Simulation summary

Formula, Symmetry, System, Method, Remark, Result
Hf4NbCrN6, Amm2, -, DFT (PBEsol), -, bulk modulus 251 GPa
YB, Cmcm, -, DFT-LDA, -, volume 17.2 Å³/atom
KHTeO3, P-1, -, MACE-MPA-0 (machine-learned potential), without LO-TO splitting, highest zone-center phonon 2947 cm-1
Pt3Cu2, R-3m, at 10 GPa, DFT (r2SCAN), -, volume 13.4 Å³/atom
Hf3Cu2AgS8, R-3m, -, DFT (r2SCAN), -, formation energy -1.23 eV/atom
CaTaNO2, P4mm, -, DFT (PBEsol), doubtful, hole mass (harmonic mean over directions) 0.592 m_e
silver chromium thiophosphate, P2/c, +1.2% [001] uniaxial strain, rev-vdW-DF2, not the ground state, electron effective mass 1.49 m_e
HfVN2, Pmmn, -, MS2, not the ground state; doubtful, density of states within about 0.2 eV of the Fermi level 0.568 states/eV per atom